First-principles data

With r2SCAN meta-GGA, we obtain for an O atom (bonded to 1 In, 1 Ga and 1 Zn; 3.17 Å from the defect) at an O vacancy holding one H (charge +1; as H on metal; the missing O was bonded to 2 In, 1 Ga and 1 Zn; nearest metals Ga at 1.6 Å, Zn at 2.1 Å, In at 2.4 Å, In at 2.5 Å and Ga at 3.2 Å) in amorphous mixed oxide of indium, gallium and zinc in the atomic proportions 4:1:1 (remark: such values missed their lab check; a learned potential made the glass) a ¹⁷O C_Q of 5.21 MHz and an EFG asymmetry parameter η of 0.64.